Q: What does hybrid DFT (HSE06) give for KTaOBr4 (#5)?
A: The calculated Eg^dir is 3.28 eV, the calculated energy gap including spin-orbit interaction is 3.09 eV and the calculated min. direct gap (incl. SOC) is 3.11 eV.

Task: estimate the hybrid DFT (HSE06) result for LaBiV2O8 (#119).
Answer: calculated Eg^dir 4.70 eV, calculated energy gap including spin-orbit interaction 4.07 eV and calculated min. direct gap (incl. SOC) 4.27 eV

Task: estimate the DFT (r2SCAN) result for CrAsS (#29).
Answer: calculated Eg^dir 1.64 eV

Task: estimate the hybrid DFT (HSE06) result for C18H12N2NiS2 (P21/c).
Answer: calculated Eg^dir 1.90 eV

Task: estimate the r2SCAN+rVV10 result for Cs4Ge2S7 (#15).
Answer: calculated Eg^dir 3.02 eV

Q: What does hybrid DFT (HSE06) give for CsLiNd2S4 (#63) (remark: 4f levels left out)?
A: The calculated Eg^dir is 2.71 eV.

Task: estimate the hybrid DFT (HSE06) result for Na3MgIr2O6 (#12).
Answer: calculated Eg^dir 1.58 eV

Task: estimate the hybrid DFT (HSE06) result for Zn3NF3 (#221).
Answer: calculated Eg^dir 4.49 eV and calculated energy gap including spin-orbit interaction 2.92 eV

Q: What does hybrid DFT (HSE06) give for YMoF6 (#148)?
A: The calculated Eg^dir is 4.65 eV.

Q: What does hybrid DFT (HSE06) give for KBeCmF6 (#11)?
A: The calculated Eg^dir is 7.52 eV and the calculated energy gap including spin-orbit interaction is 6.54 eV.

Task: estimate the hybrid DFT (HSE06) result for Ba4PtTi2O10 (#64).
Answer: calculated Eg^dir 3.72 eV, calculated energy gap including spin-orbit interaction 3.60 eV and calculated min. direct gap (incl. SOC) 3.61 eV

Q: What does hybrid DFT (HSE06) give for RbNaS (P4/nmm)?
A: The calculated Eg^dir is 3.54 eV and the calculated energy gap including spin-orbit interaction is 3.44 eV.